Computed values

monoclinic ordered Ta0.5Nb0.5Al3(010) surface (C2/m, #12), slab thickness = 7.7 Å by SevenNet-0 (machine-learned potential) -> surface energy 1.52 J/m²
Fe3CoPdNi (Amm2), (010) surface, 3.6 Å film by PET-OMat-S (machine-learned potential) -> surface energy 2.07 J/m²
NbCoPb (F-43m), (110) surface, 8.5 Å film by GGA-PBE (remark: doubtful: it includes the strain energy of another functional's geometry) -> surface energy 1.57 J/m²
SrCaMg4 (P63mc), (10-10) surface, 16.5 Å film by PET-MAD-S 1.6 (machine-learned potential) -> surface energy 0.63 J/m²
zinc-blende ZnSe(110) surface, slab thickness = 4.0 Å by MACE-MPA-0+D3(BJ) (machine-learned potential) -> surface energy 0.47 J/m² [measured: surface energy = 0.6 J/m² ((110) face, fracture energy, fracture experiments)]
tetragonal LaTaO4(100) surface (I-4m2, #119), slab thickness = 6.0 Å by MACE-MPA-0 (machine-learned potential) -> surface energy 0.69 J/m²
C49 TiSi2(001) surface (Cmcm, #63), slab thickness = 5.4 Å by GGA-PBEsol -> surface energy 2.02 J/m²
LaSO (Cmce), (110) surface, 8.1 Å film by GGA-PBE -> surface energy 0.82 J/m²
B2 MgAu(110) surface (Pm-3m, #221), slab thickness = 14.0 Å by GGA-PBEsol (remark: doubtful: it includes the strain energy of another functional's geometry) -> surface energy 0.98 J/m²
η-AuSn4 (Ccce), (001) surface, 6.5 Å film by optB88-vdW -> surface energy 0.47 J/m²
tetragonal TiCo2Al(110) surface (P4/mmm, #123), slab thickness = 4.1 Å by LDA (remark: doubtful: it includes the strain energy of another functional's geometry) -> surface energy 2.21 J/m²
rhombohedral InAlCTe(11-20) surface (R3m, #160), slab thickness = 5.4 Å by GGA-PBEsol -> surface energy 0.62 J/m²
tetragonal Cu3SbSe4(100) surface (I-42m, #121), slab thickness = 11.3 Å by GGA-PBEsol (remark: doubtful: the cell's symmetry or starting geometry may have kept it from a lower structure) -> surface energy 0.76 J/m²
tetragonal TiVO4(100) surface (I-4m2, #119), slab thickness = 5.7 Å by GGA-PBEsol (remark: doubtful: it includes the strain energy of another functional's geometry) -> surface energy 0.72 J/m²
InGaNSb (R3m), (11-20) surface, 9.7 Å film by PBEsol+D3(BJ) (remark: doubtful: it includes the strain energy of another functional's geometry) -> surface energy 0.62 J/m²
rhombohedral La2IrAgSb2(11-20) surface (R3m, #160), slab thickness = 9.5 Å by MACE-MPA-0 (machine-learned potential) -> surface energy 0.75 J/m²
Si2N2O (Cmc21), (010) surface, 8.3 Å film by GGA-PBE (remark: doubtful: it includes the strain energy of another functional's geometry) -> surface energy 2.00 J/m²
rock-salt MgSe(001) surface (Fm-3m, #225), slab thickness = 16.3 Å by revPBE -> surface energy 0.24 J/m²
Cr2GaC MAX phase(10-10) surface, slab thickness = 7.4 Å by MACE-MPA-0 (machine-learned potential) -> surface energy 2.38 J/m²
Sc3AlN4 (R-3m), (11-20) surface, 4.7 Å film by SCAN (remark: doubtful: it includes the strain energy of another functional's geometry) -> surface energy 3.20 J/m²
zinc-blende AlSb(110) surface, slab thickness = 17.4 Å by PBE+D4 (remark: doubtful: it includes the strain energy of another functional's geometry) -> surface energy 0.76 J/m²
orthorhombic OsB2 (Pmmn), (100) surface, 4.3 Å film by GGA-PBE (remark: doubtful: it includes the strain energy of another functional's geometry) -> surface energy 2.83 J/m²
orthorhombic Ta2CSe(010) surface (Imm2, #44), slab thickness = 9.7 Å by GGA-PBEsol -> surface energy 2.30 J/m²
orthorhombic Cd2ZnS2Se(100) surface (Imm2, #44), slab thickness = 8.1 Å by PBE+D3(BJ) (remark: doubtful: it includes the strain energy of another functional's geometry) -> surface energy 0.54 J/m²